Simulation summary

Rb2ZnCl2Br2 (I4/mmm) by LDA -> hole mass (harmonic mean over directions) 1.623 m_e, shear modulus (Hill average) 9.39 GPa, Young's modulus (Hill average) 25.24 GPa, elastic constant C11 47.97 GPa, elastic constant C12 16.90 GPa